Calculations on thermal ALD NiAl on an Al-terminated NiAl (100) substrate, with a Ni(CH2CHCH2)Cp dose followed in turn by Al(CH3)3 and H2 doses (doses: 10 Pa for 2 s then 100 Pa for 10 s then 100 Pa for 10 s, with 5 s purges) with a mean-field microkinetic model on rev-vdW-DF2 (worse than guessing on published processes) (remark: this model missed its lab check; growth from the precursor alone may be false; the precursor already loosens a ligand as it lands; the model has no sink for the precursor's carbon, so any that stays limits growth; saturation is unsure, as dense layers rebuild the surface; growth, off the film's composition, with solid C favoured; the co-reactant alone keeps depositing its own metal) yield a net per-cycle Al growth at 400 °C of 3.9 atoms/nm² and a net per-cycle Ni growth at 400 °C of 1.3 atoms/nm².

Calculations on the recoil ejection of F from the surface of (-111) facet of monoclinic HfO2 with an added HF loading of 0.8 per nm² on the formerly bare surface (F atom 0.81 Å below the topmost atom, with 2 F-Hf bonds to the surface, 8.47 eV recoil along the outward surface normal, 1.31 nm² cell, 0 K, single trajectory) with r2SCAN molecular dynamics (remark: the fragment may still share charge with the slab where its flight was stopped) yield a surface-normal KE of F (t = 5.91 fs) of 7.57 eV, a surface-normal KE of F (t = 12.35 fs) of 6.05 eV, a surface-normal KE of F (t = 18.33 fs) of 4.88 eV, a surface-normal KE of F (t = 26.37 fs) of 3.81 eV, a surface-normal KE of F (t = 35.26 fs) of 3.04 eV and a surface-normal KE of F (t = 44.26 fs) of 2.53 eV.

Calculations on the reaction N-H* + Ta(OEt)5 → N-Ta(OEt)4* + EtOH (first ligand exchange) on β-Si3N4(0001) slab with 6.0 NH2 and 6.0 NH surface sites per nm² (simulation cell of area 1.50 nm²) with HSE06-D3(BJ)//r2SCAN+rVV10 yield a lowest unoccupied eigenvalue of the final-state slab (E_vac = 0, any gas-phase product removed) of -0.77 eV.

With LDA, we obtain for wurtzite Zn0.67Mg0.33O with Al on 4.17% of the cation sites and compensating vacancies on 2.08% of the cation sites (stress-free, one quasi-random Zn29Mg16Al2O48 cell, lowest unconstrained path found for polarization reversal in 48 formula units) (remark: not checked against measurements) a transition-state energy for polarization switching, relative to the initial polar state of 36.3 meV per formula unit.

With r2SCAN+rVV10, we obtain for zinc and titanium co-doped AlN, hexagonal BN-like polymorph with planarity enforced, 8.33% and 8.33% of cation sites respectively (on a wurtzite-phase (0001) template at -1% epitaxial strain, single quasirandom Al40Zn4Ti4N48 supercell) a mean net Bader charge of Al of 2.52 e, a mean net Bader charge of Zn of 1.12 e, a mean net Bader charge of Ti of 2.04 e and a mean net Bader charge of N of -2.37 e.

With HSE06, we obtain for Au on Ga's site in zinc-blende GaAs (F-43m) (in its lowest form at each charge) an E_f(strained) − E_f(unstrained) for q = -2 at EF = E_VBM, hydrostatic ΔV/V0 = -1.5% of 42 meV, an E_f(strained) − E_f(unstrained) for q = -2 at EF = E_VBM, hydrostatic ΔV/V0 = +1.5% of -44 meV, a strain-induced change in formation energy of the defect in charge state -2 with the Fermi level at the valence band maximum, most favourable orientation, (001) biaxial strain of -2% of -109 meV, a strain-induced change in formation energy of the defect in charge state -2 with the Fermi level at the valence band maximum, most favourable orientation, (001) biaxial strain of +2% of -353 meV, a strain-induced shift in formation energy for the lowest-energy defect orientation, uniaxial stress along [110], -1% strain, q = -2, EF = E_VBM of -104 meV and a strain-induced shift in formation energy for the lowest-energy defect orientation, uniaxial stress along [110], +1% strain, q = -2, EF = E_VBM of -86 meV.

With transition-state theory on r2SCAN+rVV10, we obtain for a single Zr atom adsorbed at an A-type, square-microfaceted step of Ag(111) (remark: this method missed its lab check on barriers; the adatom is metastable, as it's lower once it enters or rearranges the surface; functionals disagree on its spin) a hopping rate per path along the step edge, at its foot, at 25 °C of 1.1e+08 s⁻¹, a hopping rate per path along the step edge, at its foot, at 100 °C of 8.2e+08 s⁻¹, a hopping rate per path along the step edge, at its foot, at 250 °C of 8.1e+09 s⁻¹ and a hopping rate per path along the step edge, at its foot, at 400 °C of 2.9e+10 s⁻¹.

Calculations on a nearest-neighbor Zr_Si–Al_Si pair in alpha-quartz silicon dioxide (P3221) (charge 0, spin 1/2, about C1 symmetry, nucleus: Al with 4 O at 1.69 to 1.80 Å, part of the defect, 1.8 Å from the atom with the most spin) with r2SCAN on HSE06 geometries (remark: HSE06, which gave the structure, may spread the hole too far) yield a ²⁷Al nuclear quadrupole coupling constant (NQCC) of 13.9 MHz and an integrated spin magnetization in the atom's Voronoi volume of -0.012 electrons.